Simulation summary

Within r²SCAN, the (110) face of Zn4RhSc [F-43m] (top layer half a plane of Zn, then ScRhZn2) is found to have a calculated surface bandgap Eg of 0.00 eV.

The (101) face of K2CuCl4·2H2O [P4_2/mnm] (top layer H, then Cl) was studied in r²SCAN, where its calculated surface bandgap Eg equals 1.51 eV.